Q: What does LDA give for delafossite CuYO₂ (R3̄m)?
A: The volume is 14.7 Å³/atom.